Simulation summary

hexagonal PaRbPo$_{3}$ [P6$_{3}$/mmc] was studied in r²SCAN+rVV10, where its Re(ε) at 633 nm equals 4.2 and its Im(ε) at 633 nm equals 8.1.
Within DFT-r2SCAN, tetragonal Sn$_{2}$AgPdLa [I$\bar{4}$m2] is found to have a Re(ε) at 633 nm of 1.1 and an Im(ε) at 633 nm of 14.
Within DFT-r2SCAN, tetragonal Zn$_{3}$PdSc$_{4}$ [P4/mmm] is found to have a Re(ε) at 633 nm of -2.2 and an Im(ε) at 633 nm of 13.
tetragonal Sn$_{3}$In$_{12}$Mg [P4/mmm] was studied in DFT-r2SCAN, where its Re(ε) at 633 nm equals -42 and its Im(ε) at 633 nm equals 19.
Within DFT-r2SCAN, Ba2NiPtN [P4/mmm] is found to have a Re(ε) at 633 nm of 5.4 and an Im(ε) at 633 nm of 8.8.
hexagonal ordered LaGa$_{1.5}$Al$_{1.5}$ [P$\bar{6}$m2] was studied in DFT-r2SCAN, where its Re(ε) at 633 nm equals -9.7 and its Im(ε) at 633 nm equals 31.
monoclinic SnPtSr [C2/m] was studied in DFT-r2SCAN, where its Re(ε) at 633 nm equals -3.5 and its Im(ε) at 633 nm equals 13.
orthorhombic ZrHf$_{2}$ [Cmcm] was studied in DFT-r2SCAN, where its Re(ε) at 633 nm equals 1.7 and its Im(ε) at 633 nm equals 29.